Calculated properties

With r2SCAN+rVV10 with HSE06 band edges, we obtain for a substitutional S impurity at the N site in monoclinic C2H9BKN (P2_1/c) a zero-phonon line energy E_ZPL for capture of a hole by the defect with charge 0 of 2.56 eV and a Franck–Condon shift for hole capture at charge 0 of 3.09 eV.